PBEsol run on Hf2VC3 (space group P-3m1), substitutional boron impurity at the carbon site (next to 3 Hf and 3 V), substituted fraction x = 1/12 finished: energy of substitution = 0.48 eV
HSE06 run on BaLa2ZnO5 (space group I4/mcm), substitutional lead impurity at the barium site, substituted fraction x = 1/4 finished: energy of substitution = 4.14 eV
MACE-MPA-0 (machine-learned potential) run on Ta2Nb2RuCo7 (space group C2/m), substitutional gold impurity at the cobalt site (site 3 of 4), substituted fraction x = 1/21 finished: energy of substitution = 0.94 eV
HSE06 run on Ba6O5F (space group C2/m), substitutional arsenic impurity at the oxygen site (site 2 of 3), substituted fraction x = 1/15 finished: energy of substitution = 3.35 eV
HSE06 run on ZrAu (space group P4/nmm), substitutional indium impurity at the gold site, substituted fraction x = 1/16 (remark: doubtful: it includes the strain energy of another functional's geometry) finished: energy of substitution = 0.76 eV
r²SCAN+SOC run on Pt2Cu3 (space group P4_2/m), substitutional gold impurity at the platinum site, substituted fraction x = 1/12 finished: energy of substitution = 0.15 eV
PBEsol run on monoclinic Pt3Si, substitutional indium impurity at the silicon site, substituted fraction x = 1/8 finished: energy of substitution = 1.33 eV
PET-MAD-S 1.6 (machine-learned potential) run on Y2CuNi3Ge4 (space group P-4m2), substitutional lead impurity at the germanium site (site 2 of 3), substituted fraction x = 1/12 finished: energy of substitution = 1.69 eV
HSE06 run on MgAs2 (space group I4_122), substitutional calcium impurity at the magnesium site, substituted fraction x = 1/8 (remark: doubtful: it includes the strain energy of another functional's geometry) finished: energy of substitution = -0.67 eV
r²SCAN+D3(BJ)-ATM run on Mg2OS (space group Pmmn), substitutional phosphorus impurity at the sulfur site, substituted fraction x = 1/8 finished: energy of substitution = 3.48 eV
PET-OMAD-S (machine-learned potential) run on ordered Cd0.375Zn0.625Se0.5Te0.5 (space group R3m), substitutional sulfur impurity at the selenium site (site 4 of 4), substituted fraction x = 1/12 finished: energy of substitution = -0.14 eV
r²SCAN+rVV10 run on TiAg2Al9 (space group P4/mmm), Zn substituting for Ag, 1 in 8 (remark: doubtful: it includes the strain energy of another functional's geometry) finished: energy of substitution = -0.31 eV
HSE06 run on SrGe3 (space group I4/mmm), substitutional silicon impurity at the germanium site (site 2 of 2), substituted fraction x = 1/24 finished: energy of substitution = 0.28 eV
HSE06 run on tetragonal PdS, substitutional calcium impurity at the palladium site (site 3 of 3), substituted fraction x = 1/16 finished: energy of substitution = -2.22 eV
r²SCAN+rVV10 run on CdIn2Se4 (space group Fmm2), substitutional tin impurity at the indium site (site 2 of 2), substituted fraction x = 1/8 finished: energy of substitution = 1.41 eV
PBEsol run on rhombohedral InSe, substitutional lithium impurity at the selenium site (site 1 of 2), substituted fraction x = 1/14 (remark: doubtful: it includes the strain energy of another functional's geometry) finished: energy of substitution = 1.30 eV
r2SCAN run on Ruddlesden-Popper Ba2ZrO4 (space group I4/mmm), substitutional calcium impurity at the barium site, substituted fraction x = 1/10 finished: energy of substitution = 0.54 eV
rev-vdW-DF2 run on La2BiTe (space group R-3m), substitutional phosphorus impurity at the tellurium site, substituted fraction x = 1/7 (remark: doubtful: it includes the strain energy of another functional's geometry) finished: energy of substitution = 0.08 eV
PBEsol run on moissanite-6H (SiC), substitutional magnesium impurity at the silicon site (site 3 of 3), substituted fraction x = 1/24 (remark: doubtful) finished: energy of substitution = 4.32 eV
r²SCAN+rVV10 run on MnAl (space group Pm-3m), Zn substituting for Mn, 1 in 16 finished: energy of substitution = 0.63 eV
r2SCAN run on C38-type MnAlGe, substitutional mercury impurity at the aluminum site, substituted fraction x = 1/8 finished: energy of substitution = 1.45 eV
PBEsol run on Co21Ga2B6 (space group Fm-3m), P substituting for B, 1 in 6 finished: energy of substitution = -0.60 eV
rVV10 run on PtTe (space group R-3m), substitutional chlorine impurity at the tellurium site, substituted fraction x = 1/14 finished: energy of substitution = 0.05 eV
PBEsol+D3 run on Al7P4As3 (space group C2), Se substituting for P (site 2 of 2), 1 in 8 (remark: doubtful: it includes the strain energy of another functional's geometry) finished: energy of substitution = 0.43 eV
HSE06 run on Ba3Cr2S6 (space group R-3c), substitutional strontium impurity at the barium site, substituted fraction x = 1/12 (remark: not the ground state; doubtful: it includes the strain energy of another functional's geometry) finished: energy of substitution = 0.25 eV
PET-OMat-S (machine-learned potential) run on MgB7 (space group C2/m), substitutional nitrogen impurity at the boron site (site 2 of 5), substituted fraction x = 1/56 finished: energy of substitution = -0.46 eV
BEEF-vdW run on Nb4W2RuCu (space group R-3m), Ta substituting for W, 1 in 8 (remark: doubtful: it includes the strain energy of another functional's geometry) finished: energy of substitution = 0.08 eV
HSE06 run on La2Pt6PdB (space group R-3m), substitutional barium impurity at the lanthanum site, substituted fraction x = 1/8 (remark: doubtful: it includes the strain energy of another functional's geometry) finished: energy of substitution = 1.51 eV
TM run on C15 NbCr2 (space group Fd-3m), Sc substituting for Nb, 1 in 8 finished: energy of substitution = 0.26 eV
PET-OMat-S (machine-learned potential) run on LaCuZnGa2 (space group I-4m2), substitutional cobalt impurity at the copper site, substituted fraction x = 1/5 finished: energy of substitution = 0.46 eV
MACE-MPA-0 (machine-learned potential) run on Mn2CoGe (space group F-43m), substitutional palladium impurity at the cobalt site, substituted fraction x = 1/8 finished: energy of substitution = 0.41 eV
r2SCAN run on Pb2CdS2Se (space group I4/mmm), substitutional bismuth impurity at the lead site, substituted fraction x = 1/10 finished: energy of substitution = 1.18 eV